Calculated properties

Task: estimate the r²SCAN result for the recoil ejection of HfBr from the surface of bromine-modified monoclinic HfO2(-111) (formerly bare, O substituted by 2 Br, 0.8 per nm²) (HfBr kicked as a unit along the outward surface normal, shared ligands included, bound by 6 Hf-O and 1 Br-Hf bonds, Hf 2.67 Å below the topmost atom, 1.31 nm² supercell, T = 0 K) (remark: on a coarse k-mesh that may miss the band edges).
Answer: computed slab band gap before the recoil 4.20 eV

Task: estimate the r²SCAN result for (10-10) cleavage with Fe occupying interstitial sites on the fracture plane in AlN (P63mc, #186) (hexagonal wurtzite, iron at 1.62 atoms per nm² or 1 per 4 primitive cells in the plane, uncharged cell, split between atomic planes 1.79 Å apart exposing Al and N on both surfaces, Fe on the relaxed free surface after separation) (remark: may depend on the slab's thickness; on a k-mesh that may miss the band edges).
Answer: computed slab band gap including surface states 1.35 eV